formula & space group & system & functional & result \\
\hline
tetragonal BaPt$_2$Al$_2$ (101) surface & I4/mmm, #139 & 8.0 Å film & r²SCAN & mean distance to the nearest neighbour 2.618 Å; distance between the film's outermost nuclei 6.425 Å; shortest distance between two atoms 2.409 Å \\
tetragonal NbPd (101) surface & P4/mmm, #123 & 11.5 Å film & r²SCAN & mean distance to the nearest neighbour 2.752 Å; distance between the film's outermost nuclei 9.212 Å; shortest distance between two atoms 2.721 Å \\
NiAu4Sn10 & R-3m & (10-11) surface, 7.9 Å film & r²SCAN & mean distance to the nearest neighbour 2.698 Å; distance between the film's outermost nuclei 6.755 Å; shortest distance between two atoms 2.573 Å \\
triclinic NbSeSI$_2$ & P$\bar{1}$, #2 & nanosheet, 2 layers & HSE06+D3 & mean distance to the nearest neighbour 2.528 Å; height between the outermost atoms 11.51 Å; mean spacing of the layers 7.168 Å \\
CaMg2AsSb & P3m1 & (11-20) surface, 11.2 Å film & HSE06 & mean distance to the nearest neighbour 2.760 Å; distance between the film's outermost nuclei 9.614 Å; shortest distance between two atoms 2.607 Å \\
P2S3 & Pmn21 & sheet, 4 layers & HSE06+D3 & mean distance to the nearest neighbour 2.111 Å; height between the outermost atoms 18.46 Å; mean spacing of the layers 5.352 Å \\
monoclinic Mg$_6$S$_5$Se (010) surface & C2/m, #12 & 11.1 Å film & HSE06 & mean distance to the nearest neighbour 2.492 Å; distance between the film's outermost nuclei 9.441 Å; shortest distance between two atoms 2.440 Å \\
TiMoAl2 & Imm2 & (010) surface, 8.4 Å film & r²SCAN & mean distance to the nearest neighbour 2.640 Å; distance between the film's outermost nuclei 6.558 Å; shortest distance between two atoms 2.546 Å \\
Ca2Ir2In & - & (100) film, about 10 Å thick (on the ordered crystal's own axes), with Sr for the outermost Ca & PBEsol & mean distance to the nearest neighbour 2.680 Å; height between the outermost atoms 9.835 Å; distance from a replaced site to the nearest atom of the rest of the film 3.047 Å \\
orthorhombic MoCo$_5$Pt$_6$ (001) surface & Immm, #71 & 11.3 Å film & PBEsol & mean distance to the nearest neighbour 2.564 Å; distance between the film's outermost nuclei 9.392 Å; shortest distance between two atoms 2.458 Å \\
hexagonal AuBi (10$\bar{1}$0) surface & P6$_3$/mmc, #194 & 11.9 Å film & r²SCAN & mean distance to the nearest neighbour 2.852 Å; distance between the film's outermost nuclei 10.29 Å; shortest distance between two atoms 2.784 Å \\
inverse Heusler Fe$_2$CoGe (110) surface & - & 4.0 Å film & r²SCAN & mean distance to the nearest neighbour 2.401 Å; distance between the film's outermost nuclei 2.289 Å; shortest distance between two atoms 2.374 Å \\
alpha-cesium perrhenate (001) surface & I4$_1$/amd, #141 & 11.0 Å film & r²SCAN & mean distance to the nearest neighbour 1.965 Å; distance between the film's outermost nuclei 9.304 Å; shortest distance between two atoms 1.737 Å \\
orthorhombic Rh$_2$S$_3$ (rhodium(III) sulfide) & Pbcn, #60 & (010) face, 11.9 Å film & r²SCAN & mean distance to the nearest neighbour 2.300 Å; distance between the film's outermost nuclei 11.32 Å; shortest distance between two atoms 2.234 Å \\
TiMo2RuN4 & P-3m1 & (11-20) surface, 5.7 Å film & r²SCAN & mean distance to the nearest neighbour 2.016 Å; distance between the film's outermost nuclei 4.248 Å; shortest distance between two atoms 1.981 Å \\
rhombohedral Cd$_3$Zn$_2$SeTe$_4$ (11$\bar{2}$0) surface & R3m, #160 & 6.6 Å film & HSE06 & mean distance to the nearest neighbour 2.637 Å; distance between the film's outermost nuclei 5.025 Å; shortest distance between two atoms 2.587 Å \\